DFT results

We ran r2SCAN+rVV10 on MgCd3S4 in Pmn21 (temperature: 300) and found that its largest eigenvalue of κ_lat (r2SCAN, phonon BTE, T = 300 K) is 6.10 W/m·K, its isotope-pure κph at T = 300 K, averaged over directions (BTE, r2SCAN) is 5.96 W/m·K, its four-phonon scattering fraction for heat-carrying modes at 300 K from the Boltzmann transport equation with r2SCAN is 24.1 %, its thermal-conductivity-weighted median phonon mean free path at 300 K from r2SCAN BTE calculations is 111.2 nm, its r2SCAN-BTE κl ∥ a at 300 K is 5.79 W/m·K and its κph(300 K) parallel to b from the Peierls–Boltzmann equation at the r²SCAN level is 5.50 W/m·K.

When CaCN2 in R-3m is calculated with r²SCAN, the largest eigenvalue of κ_lat (r2SCAN, phonon BTE, T = 300 K) is 16.11 W/m·K.

We ran r²SCAN on defect chalcopyrite ZnGa2Te4 in I-4 (temperature: 300) and found that its largest eigenvalue of κ_lat (r2SCAN, phonon BTE, T = 300 K) is 6.22 W/m·K, its isotope-pure κph at T = 300 K, averaged over directions (BTE, r2SCAN) is 5.77 W/m·K, its four-phonon scattering fraction for heat-carrying modes at 300 K from the Boltzmann transport equation with r2SCAN is 8.0 %, its thermal-conductivity-weighted median phonon mean free path at 300 K from r2SCAN BTE calculations is 93.8 nm, its r2SCAN-BTE κl ∥ a at 300 K is 5.34 W/m·K and its κph(300 K) parallel to b from the Peierls–Boltzmann equation at the r²SCAN level is 5.34 W/m·K.

We ran r²SCAN on Al4GeO8 in C2/m and found that its largest eigenvalue of κ_lat (r2SCAN, phonon BTE, T = 300 K) is 41.28 W/m·K and its relative increase in r²SCAN κ_lat at T = 300 K on removing phonon-isotope scattering is 1.51 %.

When the magnesium titanium oxide Mg6TiO8 in Fm-3m is calculated with r²SCAN, the largest eigenvalue of κ_lat (r2SCAN, phonon BTE, T = 300 K) is 12.59 W/m·K.

When Ag2CdSiTe3Se in Cm is calculated with r2SCAN+rVV10, the largest eigenvalue of κ_lat (r2SCAN, phonon BTE, T = 300 K) is 0.61 W/m·K.

When inverse perovskite Ba3GeO in Pnma is calculated with r²SCAN, the largest eigenvalue of κ_lat (r2SCAN, phonon BTE, T = 300 K) is 1.15 W/m·K.

We ran r²SCAN on AgCuZnSiSe4 in I-4 and found that its largest eigenvalue of κ_lat (r2SCAN, phonon BTE, T = 300 K) is 1.64 W/m·K.